PBE0-D3(BJ)/SMD//B3LYP-D4 run on Si(OH)(NH2)2(NHSiH3) + H2SO4 reaction leading to SiH3(NH2) + Si(OH)(NH2)2(OS(O)2(OH)) in an aqueous medium, 1 mol dm⁻³ in pure water, undissociated forms, no explicit solvent (remark: checked against only a few measurements) finished: ΔrG(25 °C) = -103.0 kJ/mol
ωB97M-V/SMD//B3LYP-D4 run on the aqueous reaction HCl + V(O)(OH)2(OV(O)(OH)2) → V(O)Cl(OH)2 + V(O)(OH)3, undissociated molecules at 1 mol/L in pure water, no explicit solvent (remark: checked against only a few measurements) finished: ΔrG(25 °C) = -18.6 kJ/mol, ΔE_elec of reaction = -17.8 kJ/mol